B3LYP-D4/C-PCM with no outer waters predicts that aqueous [Bi(HO2)(OH)(H2O)3]⁺ (roughly square pyramidal, singlet, ligand bound by 1 O, protonated at O; ligand, in any protonation state: peroxide) has a distance between bismuth and the coordinating oxygen of the ligand of 2.206 angstrom, a d(Bi–OH) of 2.118 angstrom, a shortest Bi–OH2 bond length of 2.469 angstrom and a largest Bi–O_w bond distance of 2.655 angstrom.